crystal & symmetry & theory & result & experimental value \\
\hline
hcp Ag & P63/mmc & GGA-PBE & density of states within about 0.2 eV of the Fermi level 0.293 states/eV per atom; Drude plasma energy (mean over directions) 8.896 eV; Drude plasma energy (in the basal plane) 8.889 eV; Drude plasma energy (along c) 8.911 eV; resistivity times mean free path, ρλ (mean over directions) 8.598 10⁻¹⁶ Ω m²; resistivity times mean free path, ρλ (in the basal plane) 8.421 10⁻¹⁶ Ω m² & Ag (Fm-3m): plasma energy 9.12 eV (Drude model), plasma energy 9.02 eV (Drude fit to optical data), plasma energy 9.1 eV (300 K, infrared Drude fit) \\
GeSn2O3 & P21/m & GGA-PBEsol & volume 16.2 Å³ per atom & - \\